Simulation summary

The etch step (*Si)2(*SiH)SiF + HF(g) + H2O(g) → (*Si)2SiF2 + *SiH2 + H2O(g) (HF breaking the Si-Si dimer bond, with H2O as the proton's relay; biaxially strained by -2%) on Si(100)-(2×1), with one H on each dimer atom (1.14 nm² cell) was studied in r²SCAN+rVV10 (remark: its k-points omit Γ, so the gap may be too wide), where its vacuum-aligned lowest unoccupied level of the product slab, free of gaseous products equals -3.63 eV.